Calculated properties

compound & space group & method & volume [Å³/atom] \\
\hline
tetragonal Al$_3$CuP$_2$Se$_2$ & P$\bar{4}$m2, no. 115 & LDA & 20.4 \\
monoclinic In$_4$P$_3$N & Cm, no. 8 & r2SCAN & 22.9 \\